[r2SCAN] single La impurity atom in densified SiO2 glass, total cell charge 0, mean over cells of the lowest-energy site (remark: the glass is a bond-switching model): Bader charge of La = 2.10 e, net spin moment = 1 μB
[r2SCAN] tungsten mononitride (WN) [Pm-3m], interstitial La diffusion (remark: a structure wasn't relaxed in its final electronic state): Bader charge of La (in the lowest state) = 1.61 e, magnetic moment of La (in the lowest state) = 0 μB, relaxation volume (in the lowest state) = 18.6 Å³, shortest La-N distance (in the lowest state) = 2.51 Å, shortest La-W distance (in the lowest state) = 2.96 Å
[r2SCAN] La substituted at the Ta position in non-crystalline Ni50Ta50, site-averaged (remark: a learned potential made the glass): Bader charge of La = 0.61 e, Bader volume of La = 18.6 Å³, magnetic moment of La = 0 μB, distance from La to its nearest atom = 2.58 Å
[r2SCAN] ruthenium aluminide (RuAl) [Pm-3m], vacancy-mediated migration of La, starting from La_Ru + V_Ru, lowest-energy pair with La moved to the Al site: Bader charge of La (in the lowest state) = 0.80 e, magnetic moment of La (in the lowest state) = 0 μB, relaxation volume (in the lowest state) = 12.8 Å³, shortest La-Ru distance (in the lowest state) = 2.51 Å, shortest La-Al distance (in the lowest state) = 2.92 Å